{"compound": "BiSbTe₃", "space_group": "P2/m, #10", "method": "DFT (LDA)", "remark": "doubtful: it includes the strain energy of another functional's geometry", "ΔEf [eV per atom]": -0.16}